Relaxed structures from a DFT study of one Ne atom on free-standing graphene with a four-atom hole (one C and its three neighbours)

They can include metastable forms, forms that only their symmetry keeps from distorting, and reference structures, such as a clean host or a free molecule. Many lattices were held, and may come from another functional. Learned potentials proposed many of the starting structures, and made any amorphous part.

A sheet (68 C and 1 Ne atoms, net moment 1 μB), relaxed in r2SCAN+rVV10:
69
Lattice="14.7365 0 0 -7.3683 12.7622 0 0 0 14" pbc="T T F"
C 2.083 1.204 5.771
C 12.648 1.206 5.771
C 4.804 1.391 5.771
C 7.368 1.415 5.771
C 9.931 1.391 5.771
C 3.497 2.018 5.771
C 11.239 2.019 5.771
C -0.872 2.08 5.771
C 0.868 2.078 5.771
C 6.092 2.109 5.771
C 8.642 2.11 5.77
C -1.165 3.492 5.771
C 1.164 3.495 5.771
C 3.607 3.465 5.771
C 6.119 3.533 5.77
C 8.616 3.533 5.77
C 11.129 3.466 5.771
C -2.408 4.204 5.771
C 2.407 4.204 5.771
C 4.874 4.222 5.77
C 9.861 4.222 5.771
C 0.001 4.283 5.771
C 7.368 4.254 5.77
C -2.446 5.649 5.771
C 2.446 5.649 5.771
C 0 5.677 5.771
C 4.909 5.673 5.771
C 7.368 5.696 5.77
C 9.826 5.673 5.771
C -3.682 6.382 5.771
C -1.232 6.379 5.772
C 1.233 6.379 5.771
C 3.682 6.382 5.771
C 6.149 6.43 5.771
C 8.587 6.431 5.771
C -3.699 7.819 5.772
C -1.232 7.795 5.772
C 1.233 7.796 5.772
C 3.699 7.819 5.771
C 6.17 7.906 5.771
C 8.566 7.905 5.771
C -2.458 8.504 5.772
C 0.001 8.507 5.772
C 2.46 8.504 5.771
C -4.93 8.576 5.771
C 4.931 8.575 5.771
C 7.368 8.725 5.771
C -2.449 9.922 5.772
C 0.002 9.931 5.772
C 2.452 9.924 5.771
C -4.923 10.007 5.772
C 4.923 10.006 5.771
C 7.367 10.355 5.771
C -3.657 10.619 5.772
C -1.226 10.639 5.772
C 1.228 10.639 5.771
C 3.659 10.619 5.771
C -5.998 10.974 5.772
C 6.002 10.971 5.771
C -3.759 12.022 5.772
C 3.761 12.024 5.771
C -1.252 12.056 5.771
C 1.253 12.056 5.771
C -5.135 12.469 5.772
C 5.131 12.476 5.771
C -2.524 12.744 5.771
C 2.523 12.745 5.771
C 0 12.759 5.771
Ne 7.361 12.758 8.23

A sheet (68 C and 1 Ne atoms, net moment 1 μB), relaxed in r2SCAN+rVV10:
69
Lattice="14.7365 0 0 -7.3683 12.7622 0 0 0 14" pbc="T T F"
Ne 14.677 0.012 5.803
C 2.084 1.204 8.193
C 12.651 1.205 8.195
C 4.806 1.391 8.194
C 7.37 1.415 8.195
C 9.932 1.391 8.195
C 3.498 2.018 8.193
C 11.241 2.019 8.195
C -0.869 2.08 8.195
C 0.868 2.078 8.194
C 6.094 2.109 8.194
C 8.644 2.11 8.195
C -1.163 3.492 8.195
C 1.165 3.495 8.195
C 3.608 3.465 8.194
C 6.12 3.533 8.194
C 8.618 3.533 8.194
C 11.13 3.466 8.195
C -2.406 4.204 8.196
C 2.409 4.203 8.194
C 4.875 4.222 8.194
C 9.863 4.222 8.195
C 0.003 4.283 8.196
C 7.37 4.254 8.194
C -2.445 5.649 8.196
C 2.448 5.649 8.195
C 0.002 5.677 8.196
C 4.911 5.673 8.194
C 7.369 5.696 8.194
C 9.828 5.673 8.195
C -3.68 6.382 8.195
C -1.231 6.379 8.197
C 1.235 6.379 8.196
C 3.684 6.382 8.195
C 6.15 6.43 8.194
C 8.589 6.431 8.194
C -3.697 7.819 8.195
C -1.23 7.795 8.197
C 1.234 7.796 8.197
C 3.7 7.819 8.196
C 6.172 7.906 8.194
C 8.567 7.906 8.194
C -2.457 8.504 8.196
C 0.003 8.507 8.197
C 2.462 8.504 8.196
C -4.929 8.576 8.194
C 4.933 8.575 8.195
C 7.37 8.725 8.194
C -2.447 9.922 8.195
C 0.004 9.931 8.197
C 2.453 9.923 8.197
C -4.921 10.007 8.194
C 4.924 10.006 8.195
C 7.368 10.357 8.194
C -3.655 10.619 8.194
C -1.224 10.639 8.196
C 1.229 10.639 8.197
C 3.661 10.619 8.196
C -5.996 10.975 8.193
C 6.003 10.972 8.195
C -3.758 12.022 8.194
C 3.763 12.024 8.196
C -1.251 12.056 8.195
C 1.255 12.056 8.196
C -5.134 12.468 8.193
C 5.133 12.476 8.195
C -2.523 12.744 8.194
C 2.525 12.745 8.196
C 0.002 12.759 8.195
